{"compound": "amorphous gallium zinc oxide with an atomic Ga:Zn ratio of 1:5", "system": "Ga atom (with a share of the trapped electrons; neighbours O at 1.86, 1.87 and 1.88 Å; nearest metal Ga at 2.51 Å; 1.58 Å from the defect) at an O vacancy (charge 0; the missing O was bonded to 2 Ga and 1 Zn; nearest metals Ga at 1.6 Å, Ga at 1.8 Å, Zn at 2.5 Å, Zn at 3.0 Å and Zn at 3.4 Å)", "method": "DFT (r2SCAN)", "remark": "a learned potential made the glass", "s-electron gain inside the atomic sphere vs. the same atom with no defect": 0.06}